DFT results

ZrPtSSe3, sheet by HSE06@PBE → computed bandgap energy 1.23 eV
IrPd2NiSi4 (space group Pm) by r²SCAN → computed bandgap energy 0.00 eV
Ta3N5 (tantalum(V) nitride) (space group Cmcm), -3.6% biaxial strain in the (001) plane by HSE06@PBE → computed bandgap energy 2.19 eV
zinc-blende aluminum nitride by PBE → computed bandgap energy 3.31 eV; vs lab value: band gap = 5.34 eV (zincblende)